DFT results

| crystal | symmetry | system | method | remark | result |
|---|---|---|---|---|---|
| α-Al2O3(0001) after hydroxylation, with 5.1 OH/nm² in terminal and 5.1 OH/nm² in bridging positions | - | Si atom (in C3H9Si; bonded to 3 C, and to O of the surface) of reacted SiMe3Cl (split into C3H9Si (on O) and Cl (on Al)), coverage 0.73 per nm² | r2SCAN ΔSCF on r2SCAN+rVV10 geometries | not checked against measurements; other products may be lower | Si 2p3/2 core-level shift with respect to Si bound to 3 C and Cl in gaseous trimethylchlorosilane 0.51 eV; ΔE_IS(Si 2p3/2) relative to Si bonded to 3 C and Cl in gaseous SiMe3Cl 1.13 eV; final-state effect in the Si 2p3/2 core-level binding energy shift with respect to Si coordinated to 3 C and Cl in gas-phase TMCS -0.62 eV |
| tetragonal Os2Al3 | I4/mmm, #139 | freestanding 1.27-nm-thick (101)-oriented thin film, 21 atomic layers, both faces Al-terminated and cut 0.59 Å above the next Al layer | RPBE on rescaled r2SCAN geometries | this method missed its lab check on elements' work functions | work function 3.85 eV |
| gas-phase reaction PtH(CH3)(COD) + AlH3 → PtH2(COD) + AlH2(CH3) | - | cod: 1,5-cyclooctadiene | ωB97M-V//ωB97X-D3(BJ) | not checked against measurements; one step's saddle wasn't found in DFT | enthalpy of the singlet transition state for step 1 of 2 relative to the separated reactants at 298 K -65.5 kJ/mol |
| polar orthorhombic (Pca21) ZrO2 with In on 6.25% of the cation sites and compensating vacancies on 1.56% of the O sites | - | (111) film at +2% biaxial strain, one quasi-random Zr30In2O63 cell, uniform polarization reversal through the tetragonal structure | r²SCAN | the same calculation in r2SCAN+rVV10 missed its lab check; probably an upper bound; real films switch at far lower fields | homogeneous-switching coercive field from the path's steepest slope, forward 5.4 MV/cm; intrinsic coercive field from max. dE/dP along the path, backward switching 6.7 MV/cm |
| gas-phase ligand exchange MoO2F2 + CH3CH(CH3)OH → MoO2(CH3CH(CH3)O)F + HF | - | - | PBE0-D3(BJ)//ωB97X-D3(BJ) | the same calculation in ωB97M-V missed its lab check on activation energies | singlet TS enthalpy relative to isolated reactants (T = 298 K) -3.2 kJ/mol |
| cubic TaN | Fm-3m, #225 | freestanding NW (wire axis ∥ [110], D = 0.78 nm), 14 atoms per repeat, as Ta7N7, 300 K, current along the wire | r²SCAN | not checked against measurements; magnetic here, unlike the bulk, perhaps spuriously | Sharvin conductance 2.40 G₀; ballistic conductance per unit cross-sectional area 0.388 ×10¹⁵ S/m²; bulk-normalized ballistic conductance per area 0.236; conductivity relative to bulk at the same constant relaxation time 0.132; G↑/(G↑ + G↓) in the ballistic limit (↑ = majority spin) 58 % |
| O-deficient site (V_O) with added S close to the a-HfO2/a-In2O3 interface | - | 5.4 Å into the amorphous HfO2 from interface 1 | TASK | one site in one model; a metastable level in HSE06; the defect moves or rebonds away from this site; includes a wider rearrangement of the stack; an unsure charge correction; its depth differs with its charge; the same calculation in HSE06 missed its lab check | thermodynamic charge-state transition energy (+4/+3) measured from the valence band top of amorphous In2O3 1.67 eV |
| otherwise clean GaAs(110) | - | reaction Ga(C2H5)2* → GaC2H5* + H* + C2H4(g) (β-hydride elimination; the group's β H atom goes to a surface Ga atom that is three or more bonds from its site) at two bonded surface atoms (Ga-H and As-Ga(C2H5)2), 1.35 nm² cell | r2SCAN+rVV10 | - | Bader atomic charge Q(H) of the reacting atom in the transition-state structure -0.34 e |
| Si0.5Ge0.5(100)-(2×1) with the single dangling bond of every dimer atom passivated by H | - | band of the antisymmetric N-C stretch of CH3 bonded to N (3 modes per cell) at the reacting site after the step Si-H* + Hf(NMe2)4 → Si-Hf(NMe2)3* + HNMe2, 1.2 nm² cell | r2SCAN+rVV10 | one random arrangement of the alloy; the product may have lower forms | average bond length for the stretching mode 1.447 angstrom; longitudinal interatomic force constant (Cartesian IFC) of the bond 20.6 eV/Å² |
| amorphous 1:4:1 indium-gallium-zinc oxide | - | O atom (bonded to 1 Ga and 2 Zn; 1.63 Å from the defect) at an O vacancy with one H 2.5 Å away (charge +1; as H on metal; the missing O was bonded to 3 Ga; the metals nearest to the vacant site are Ga at 1.8 Å, Ga at 2.2 Å, Ga at 2.3 Å, Zn at 2.8 Å and Ga at 3.1 Å) | r²SCAN | such values missed their lab check; a learned potential made the glass | ¹⁷O quadrupolar coupling constant C_Q 4.90 MHz; quadrupolar asymmetry 0.89 |
| zero-bias MIM junction of FE Hf0.5Zr0.5O2(001) (Pca2_1) with Mo(110) on both sides | - | 8 cation planes thick, ordered alloy, bcc Mo strained to fit the film, abrupt single-domain model, polarization counted from cubic fluorite, with Al in place of the metal of the electrode's first plane at its top interface, polarized toward the top interface, at the interface that the polarization points toward | r2SCAN+rVV10 | not checked against measurements | film–electrode spacing, measured from the outermost cations to the first electrode plane 2.63 angstrom; buckling of the first electrode layer 0.43 angstrom; σ_Bader (electrode half next to the interface) 2.71 e/nm²; avg. Bader charge, outermost film O -1.48 e; maximum vertical offset Δz of the film's O from its outermost cations (positive toward the electrode) 1.08 angstrom |
| a 5-atom Bi cluster on bare InP(110) | - | lowest form found, unreacted with the surface | rev-vdW-DF2 | the same calculation in r2SCAN+rVV10 missed its lab check; may include a change of the surface itself | energy per atom to break the cluster up completely into isolated adatoms on the surface 0.66 eV; energy to remove one atom from the cluster as an isolated adatom 0.39 eV; cluster binding energy per atom with respect to atoms in vacuum (> 0 if bound) 2.77 eV; reaction energy for dissociation into adsorbed fragments of 3 and 2 atoms 1.48 eV |